DFT results

With BEEF-vdW on rev-vdW-DF2 geometries, we obtain for an ordered monolayer of the phosphonic acid C12H24F3O3P (R-PO(OH)2 → RPO3H* + ½ H2, R = 12,12,12-trifluorododecyl) on pristine (100) face of TiN (2-molecule cell, 4.48 molecules/nm²) (remark: this kind of calculation missed its lab check; such changes were mostly too negative) a change in work function on coating of 2.44 eV.

With r²SCAN, we obtain for Cu hopping between interstitial positions in cubic Sc₂O₃ (path: the lowest for long-range travel, charge +2) (remark: a rival form or path lies close; not checked against measurements) a migration volume (positive if pressure raises the barrier) of 1.9 Å³.